First-principles data

At the PBE level, orthorhombic FeCrB (Ima2, no. 46) shows a net spin moment of 0.00 μB per atom.

According to r2SCAN, hexagonal AlIr₃Np₂ (P6₃/mmc, no. 194) has a net spin moment of 0.00 μB per atom.